First-principles data

At the GGA-PBEsol level, the Mo2GeSi3(110) surface (P4mm, No. 99) (film 6.8 angstroms in thickness) shows a DOS near EF (about ±0.2 eV) of 0.727 states/eV per atom.

According to HISS+SOC, YMoN3 (P21/m, No. 11) has a theoretical band gap of 2.79 eV.

According to BLYP, a neutral Sn vacancy (site 2 of 2) in a sheet of SnBiSbTe4 (28-atom cell, from the pure elements) (remark: doubtful: it includes the strain energy of another functional's geometry) has a formation energy of 1.32 eV.

According to r²SCAN, a neutral oxygen interstitial defect (O_i) in Cd3S2Se (Immm, No. 71) (supercell size: 30 atoms, reference: pure elements) has a formation energy of -0.75 eV.